Relaxed structures from a DFT study of these cases:
- W(CO)6 adsorbed on a full inhibitor layer of butanethiol (bound by BuSH → C4H9S* + ½ H2; 6.1 per nm²) on bare W(110)
- the reaction [C4H9S]* + W(CO)6 → [C4H9S]W(CO)5* + CO at a full inhibitor layer of butanethiol (bound by BuSH → C4H9S* + ½ H2; 6.1 per nm²) on bare W(110)
- the reaction W(CO)6 → W(CO)5* + CO* at a full inhibitor layer of butanethiol (bound by BuSH → C4H9S* + ½ H2; 6.1 per nm²) on bare W(110)
- W(CO)6 adsorbed on a full inhibitor layer of butanethiol (bound by BuSH → C4H9S* + ½ H2; 6.1 per nm²), less one molecule per cell, on bare W(110)
- the reaction [C4H9S]* + W(CO)6 → [C4H9S]W(CO)5* + CO at a full inhibitor layer of butanethiol (bound by BuSH → C4H9S* + ½ H2; 6.1 per nm²), less one molecule per cell, on bare W(110)
- the reaction W(CO)6 → W(CO)5* + CO* at a full inhibitor layer of butanethiol (bound by BuSH → C4H9S* + ½ H2; 6.1 per nm²), less one molecule per cell, on bare W(110)

They can include metastable forms and reference structures, such as a clean host or a free molecule. Learned potentials proposed many of the starting structures, and made any amorphous part.

A slab (C37H72O5S8W85), relaxed in r2SCAN+rVV10 with the first 42 atoms held:
207
Lattice="12.9382 0 0 -5.9863 11.47 0 0 0 32.5" pbc="T T F"
W 3.862 0.273 6
W 11.586 0.819 6
W 6.373 1.365 6
W 1.159 1.912 6
W 8.883 2.458 6
W 3.669 3.004 6
W -1.545 3.55 6
W 6.179 4.096 6
W 0.965 4.643 6
W 8.69 5.189 6
W 3.476 5.735 6
W -1.738 6.281 6
W 5.986 6.827 6
W 0.772 7.374 6
W 8.497 7.92 6
W 3.283 8.466 6
W -1.931 9.012 6
W 5.793 9.558 6
W 0.579 10.104 6
W -4.635 10.651 6
W 3.09 11.197 6
W 0 0 8.235
W 7.724 0.546 8.235
W 2.51 1.092 8.235
W 10.235 1.639 8.235
W 5.021 2.185 8.235
W -0.193 2.731 8.235
W 7.531 3.277 8.235
W 2.317 3.823 8.235
W 10.042 4.37 8.235
W 4.828 4.916 8.235
W -0.386 5.462 8.235
W 7.338 6.008 8.235
W 2.124 6.554 8.235
W -3.09 7.101 8.235
W 4.635 7.647 8.235
W -0.579 8.193 8.235
W 7.145 8.739 8.235
W 1.931 9.285 8.235
W -3.283 9.832 8.235
W 4.441 10.378 8.235
W -0.772 10.924 8.235
W 8.486 7.923 10.447
W 3.287 8.452 10.422
W 3.098 11.189 10.449
W 3.87 0.289 10.492
W 11.588 0.818 10.475
W 6.363 1.371 10.491
W 1.159 1.911 10.514
W 8.852 2.454 10.473
W 3.66 3.008 10.454
W -1.54 3.553 10.46
W 6.166 4.083 10.481
W 0.956 4.648 10.482
W 8.68 5.18 10.468
W 3.47 5.71 10.46
W -1.753 6.317 10.461
W 5.989 6.811 10.46
W 0.76 7.376 10.486
W -1.933 9.011 10.463
W 5.815 9.563 10.455
W 0.552 10.11 10.5
W -4.624 10.648 10.46
W 2.529 1.084 12.632
W 10.239 1.659 12.571
W 4.833 4.889 12.649
W -0.448 5.409 12.591
W 7.322 6.007 12.641
W 4.641 7.601 12.584
W 7.155 8.736 12.624
W 1.962 9.274 12.598
W -3.297 9.789 12.626
W 5.035 2.169 12.712
W -0.204 2.72 12.736
W 7.588 3.283 12.713
W 10.024 4.403 12.659
W 2.182 6.604 12.695
W -3.091 7.101 12.653
W 4.454 10.32 12.674
W -0.782 10.856 12.668
W 7.823 0.483 12.803
W 2.324 3.784 12.779
W -5.967 11.433 12.767
W -0.57 8.179 12.932
C 1.098 7.892 14.136
C 2.918 10.717 14.15
S 11.708 1.301 14.404
S 6.134 0.956 14.514
S 0.545 4.351 14.463
S 6.167 7.39 14.465
S -4.254 11.032 14.502
S 3.954 3.667 14.6
O 1.856 6.889 14.643
S 8.938 3.561 14.737
O 4.111 10.511 14.695
S -2.016 7.125 14.799
W 1.129 9.894 15.201
H 1.925 1.692 15.683
H -3.822 8.41 15.734
H 8.685 5.744 15.78
H 3.601 5.777 15.754
H 5.445 9.235 15.763
H 7.22 9.184 15.765
C 2.264 0.678 15.916
H 3.353 0.658 15.883
C 6.314 8.592 15.907
H -1.504 2.915 16.042
H 6.08 2.865 15.952
H 7.239 4.747 15.953
C 8.328 4.744 16.03
C 4.185 4.892 16.016
H 5.241 5.167 15.991
H 0.126 6.097 15.972
C 11.818 1.9 16.13
C -2.798 8.239 16.066
C 2.419 8.755 16.109
H -2.267 9.194 16.05
C 6.367 1.836 16.165
C 0.624 5.155 16.191
H 7.448 1.789 16.297
H 1.683 5.346 16.309
H -0.058 1.935 16.365
C 0.054 9.267 16.747
C 1.877 10.893 16.734
H 9.964 1.143 16.846
O 3.179 8.172 16.757
H 0.616 -0.001 17.116
H 11.292 0.033 17.082
C 11.016 1.092 17.123
C 1.7 0.12 17.21
H 4.555 1.486 17.239
H 5.498 7.133 17.243
C 6.291 7.884 17.242
H 5.654 0.135 17.256
C 5.61 1.225 17.318
H 2.761 3.909 17.303
C 3.8 4.254 17.337
H -1.053 4.409 17.307
H 8.743 3.157 17.421
C 8.788 4.252 17.396
C 0.028 4.518 17.414
H -3.394 6.679 17.403
H 7.237 7.357 17.4
C -2.738 7.549 17.419
H -3.884 10.585 17.357
H 4.402 3.36 17.49
H 9.844 4.511 17.539
H 0.44 3.526 17.606
H -1.73 7.161 17.578
O -0.275 8.95 17.82
O 2.357 11.189 17.75
H 5.054 9.33 18.219
H 1.544 1.961 18.322
H 6.768 9.683 18.327
C 2.012 0.977 18.434
H 6.909 4.56 18.37
H 3.413 6.093 18.403
H -0.081 6.416 18.442
C 6.035 8.871 18.379
H 3.086 1.168 18.483
C 11.235 1.65 18.532
C 3.998 5.178 18.536
H -4.177 8.699 18.541
H -2.556 9.375 18.536
H 7.26 1.613 18.629
H 10.881 2.684 18.567
C 7.963 4.791 18.559
C 0.321 5.415 18.621
H 5.043 5.497 18.57
H 8.023 5.882 18.593
C -3.116 8.438 18.599
H -0.627 1.7 18.724
C 6.17 1.67 18.67
H 1.4 5.545 18.716
H 5.928 2.723 18.844
H 9.483 0.873 19.559
C 10.569 0.852 19.644
H 4.887 11.273 19.615
H 0.492 0.101 19.723
C 1.56 0.329 19.737
H -0.063 11.238 19.669
C 5.673 0.819 19.83
H 2.615 4.114 19.835
C 3.641 4.489 19.848
C 6.085 8.224 19.757
H 8.311 3.13 19.914
C 8.387 4.219 19.903
H -1.34 4.763 19.851
C -0.252 4.845 19.91
H 5.317 7.455 19.856
C -2.816 7.773 19.936
H 7.055 7.753 19.94
H -3.892 10.863 19.911
H 4.589 0.889 19.952
H 4.296 3.635 20.035
H -3.335 6.816 20.031
H -1.745 7.583 20.034
H 0.141 3.844 20.112
H 9.426 4.474 20.128
H 5.921 8.961 20.547
H 1.749 0.985 20.59
H 10.842 1.256 20.622
H 7.769 4.608 20.715
H 3.734 5.172 20.695
H 6.129 1.135 20.77
H -0.012 5.479 20.765
H -3.123 8.401 20.776
